Q: What does LAK on r2SCAN geometries give for a Ga atom (neighbours O at 1.87, 1.87, 1.88 and 1.91 Å; nearest metal Ga at 3.06 Å; 4.56 Å from the defect) at an O vacancy holding one H (charge 0; as H on metal; the missing O was bonded to 2 Ga and 1 Zn; nearest metals Ga at 1.8 Å, Zn at 2.0 Å, Ga at 2.2 Å, Ga at 2.6 Å and Ga at 2.8 Å) in amorphous Ga-Zn mixed oxide with a molar Ga-to-Zn ratio of 5:1 (remark: not checked against measurements; a learned potential made the glass; it may ionize in a larger cell; the isotropic part lacks core polarization; this form is never the stable one in HSE06)?
A: The isotropic ⁶⁹Ga hyperfine coupling is 214 MHz, the principal ⁶⁹Ga hyperfine value (smallest in size) is 208 MHz, the principal ⁶⁹Ga hyperfine value (middle in size) is 209 MHz and the principal ⁶⁹Ga hyperfine value (largest in size) is 225 MHz.

Task: estimate the DFT (r2SCAN) result for a Ga atom (neighbours O at 1.86, 1.88, 1.90, 1.97 and 2.00 Å; nearest metal Ga at 2.85 Å; 5.46 Å from the defect) at an O vacancy (charge +1; the missing O was bonded to 1 In and 2 Ga; nearest metals In at 2.1 Å, Ga at 2.2 Å, Ga at 2.4 Å, Ga at 2.8 Å and Ga at 2.8 Å) in amorphous In-Ga oxide (In:Ga = 1:5) (remark: not checked against measurements; a learned potential made the glass; this method's Ga and In couplings were 30 to 70% too small in two measured radicals; the isotropic part lacks core polarization; this form is never the stable one in HSE06).
Answer: isotropic ⁶⁹Ga hyperfine coupling 49.7 MHz, principal ⁶⁹Ga hyperfine value (smallest in size) 47.4 MHz, principal ⁶⁹Ga hyperfine value (middle in size) 47.7 MHz and principal ⁶⁹Ga hyperfine value (largest in size) 54.0 MHz

Q: What does LAK on r2SCAN geometries give for the metal with the most spin at an O vacancy (charge +1) in amorphous InGaZnO_x (In/Ga/Zn molar ratio 1/1/2) (remark: not checked against measurements; a learned potential made the glass; the isotropic part lacks core polarization; such forms are almost never the stable ones; some sites may ionize in a larger cell; some sites aren't minima in HSE06)?
A: The isotropic ⁶⁹Ga hyperfine coupling (mean over 18 sites where that is Ga) is 1400 MHz, the isotropic ⁶⁹Ga hyperfine coupling (lowest of 18 sites where that is Ga) is 760 MHz, the isotropic ⁶⁹Ga hyperfine coupling (highest of 18 sites where that is Ga) is 2077 MHz and the scatter (1σ) of the isotropic ⁶⁹Ga hyperfine coupling (over 18 sites where that is Ga) is 433 MHz.

Q: What does DFT (r2SCAN) give for a Ga atom (neighbours O at 1.83, 1.87 and 1.88 Å; H at 1.61 Å; nearest metal In at 3.01 Å; 1.61 Å from the defect) at an O vacancy holding one H (charge 0; as H on metal; the missing O was bonded to 2 Ga and 1 Zn; nearest metals Ga at 1.7 Å, Zn at 1.9 Å, Ga at 2.3 Å, Zn at 3.0 Å and In at 3.4 Å) in amorphous InGaZnO_x (In/Ga/Zn molar ratio 2/1/2) (remark: not checked against measurements; a learned potential made the glass; it may ionize in a larger cell; this method's Ga and In couplings were 30 to 70% too small in two measured radicals; the isotropic part lacks core polarization; this form is never the stable one in HSE06)?
A: The isotropic ⁶⁹Ga hyperfine coupling is -22.5 MHz, the principal ⁶⁹Ga hyperfine value (smallest in size) is -9.2 MHz, the principal ⁶⁹Ga hyperfine value (middle in size) is -28.0 MHz and the principal ⁶⁹Ga hyperfine value (largest in size) is -30.3 MHz.

Task: estimate the HSE06 on r2SCAN geometries result for a Ga atom (neighbours O at 1.85, 1.85, 1.93 and 1.96 Å; nearest metal In at 3.05 Å; 1.97 Å from the defect) at an O vacancy with one H 3.2 Å away (charge 0; as H on metal; the missing O was bonded to 1 In and 2 Ga; the metals nearest to the vacant site are In at 1.6 Å, Ga at 2.0 Å, Ga at 2.7 Å, Ga at 3.5 Å and In at 3.7 Å) in amorphous In-Ga mixed oxide with a molar In-to-Ga ratio of 1:1 (remark: not checked against measurements; a learned potential made the glass; this method's Ga and In couplings were 30 to 70% too small in two measured radicals; the isotropic part lacks core polarization; this form is never the stable one in HSE06).
Answer: isotropic ⁶⁹Ga hyperfine coupling 109 MHz, principal ⁶⁹Ga hyperfine value (smallest in size) 90.0 MHz, principal ⁶⁹Ga hyperfine value (middle in size) 93.0 MHz and principal ⁶⁹Ga hyperfine value (largest in size) 144 MHz

Task: estimate the LAK on r2SCAN geometries result for a Ga atom (neighbours O at 1.81, 1.88, 1.92, 2.04 and 2.08 Å; nearest metal Ga at 2.88 Å; 4.88 Å from the defect) at an O vacancy (charge +1; the missing O was bonded to 2 Ga and 1 Zn; nearest metals Ga at 1.6 Å, Ga at 2.0 Å, Zn at 2.4 Å, Zn at 3.1 Å and Zn at 3.2 Å) in amorphous Ga-Zn mixed oxide with a molar Ga-to-Zn ratio of 1:1 (remark: not checked against measurements; a learned potential made the glass; the isotropic part lacks core polarization; this form is never the stable one in HSE06).
Answer: isotropic ⁶⁹Ga hyperfine coupling 35.0 MHz, principal ⁶⁹Ga hyperfine value (smallest in size) 31.8 MHz, principal ⁶⁹Ga hyperfine value (middle in size) 32.3 MHz and principal ⁶⁹Ga hyperfine value (largest in size) 41.0 MHz

Task: estimate the DFT (r2SCAN) result for a Ga atom (neighbours O at 1.83, 1.84, 1.85 and 1.89 Å; nearest metal Ga at 3.03 Å; 5.36 Å from the defect) at an O vacancy holding one H (charge 0; as H on metal; the missing O was bonded to 1 In and 3 Ga; nearest metals Ga at 1.4 Å, Ga at 2.2 Å, In at 2.3 Å, Ga at 2.7 Å and Ga at 3.3 Å) in amorphous In-Ga mixed oxide with a molar In-to-Ga ratio of 1:2 (remark: not checked against measurements; a learned potential made the glass; it may ionize in a larger cell; this method's Ga and In couplings were 30 to 70% too small in two measured radicals; the isotropic part lacks core polarization; this form is never the stable one in HSE06).
Answer: isotropic ⁶⁹Ga hyperfine coupling 118 MHz, principal ⁶⁹Ga hyperfine value (smallest in size) 115 MHz, principal ⁶⁹Ga hyperfine value (middle in size) 115 MHz and principal ⁶⁹Ga hyperfine value (largest in size) 124 MHz

Q: What does DFT (r2SCAN) give for a Ga atom (neighbours O at 1.82, 1.89 and 1.93 Å; nearest metal Zn at 2.72 Å; 2.33 Å from the defect) with the most spin in its sphere at an O vacancy holding one H (charge 0; as H on metal; the missing O was bonded to 1 In, 2 Ga and 1 Zn; nearest metals Zn at 1.7 Å, Ga at 1.9 Å, Ga at 2.3 Å, In at 2.7 Å and Ga at 3.2 Å) in amorphous InGaZnO_x (In/Ga/Zn molar ratio 1/3/6) (remark: not checked against measurements; a learned potential made the glass; it may ionize in a larger cell; this method's Ga and In couplings were 30 to 70% too small in two measured radicals; the isotropic part lacks core polarization; this form is never the stable one in HSE06)?
A: The isotropic ⁶⁹Ga hyperfine coupling is 2093 MHz, the principal ⁶⁹Ga hyperfine value (smallest in size) is 2034 MHz, the principal ⁶⁹Ga hyperfine value (middle in size) is 2040 MHz and the principal ⁶⁹Ga hyperfine value (largest in size) is 2204 MHz.

Q: What does LAK on r2SCAN geometries give for a Ga atom (neighbours O at 1.81, 1.82, 1.88 and 1.90 Å; nearest metal Zn at 2.83 Å; 3.18 Å from the defect) at an O vacancy (charge +1; the missing O was bonded to 1 Ga and 3 Zn; nearest metals Ga at 1.7 Å, Zn at 2.0 Å, Zn at 2.6 Å, Zn at 2.8 Å and Ga at 3.2 Å) in amorphous Ga-Zn mixed oxide with a molar Ga-to-Zn ratio of 1:5 (remark: not checked against measurements; a learned potential made the glass; the isotropic part lacks core polarization; this form is never the stable one in HSE06)?
A: The isotropic ⁶⁹Ga hyperfine coupling is -28.1 MHz, the principal ⁶⁹Ga hyperfine value (smallest in size) is -26.9 MHz, the principal ⁶⁹Ga hyperfine value (middle in size) is -28.5 MHz and the principal ⁶⁹Ga hyperfine value (largest in size) is -28.8 MHz.